Computed values

r²SCAN+rVV10 run on K2TlCl3 in Immm, neutral K-on-Tl antisite, 30-atom cell, from the pure elements finished: energy of formation = -2.21 eV
DFT-HSE06 run on Ti4GaAlN2 in P-6m2, (11-20) surface, 4.5 Å film finished: calculated electronic band gap = 0.00 eV